Simulation summary

ScRhCuAl (space group F-43m) by OFR2 → calculated band gap 0.00 eV
La3Y3Zn3AlTl2 (space group Imm2) by DFT (r2SCAN) → min. optical phonon freq. at Γ (imag. as negative) 35.32 1/cm
wurtzite boron monoarsenide by DFT (r2SCAN) → formation energy from the elements -0.10 eV/atom
Cs2KRbPt2C4 (space group Cm), (010)-plane biaxial strain: -1% by PET-OMat-S (machine-learned potential) → volume per atom 27.8 A^3/atom
SrCaPt2Ga2 (space group P-3m1) by DFT (PBEsol) → bulk modulus B 71 GPa
RbCrS2 (space group R3m), +1% biaxial strain in the (10-10) plane by PBEsol0 → volume per atom 21.1 A^3/atom
ZrVSn (space group I4/mmm) by DFT (r2SCAN) → volume per atom 19.6 A^3/atom
Sc3Ir2Ga (space group P4/mmm) by HISS → volume per atom 17.1 A^3/atom